r2SCAN+rVV10 gives Pb4SnSe5 [I4/m] a ρ of 7.81 g cm⁻³, an E_hull (compound itself excluded from the hull) of 12 meV/atom and a cohesive energy of 3.56 eV per atom.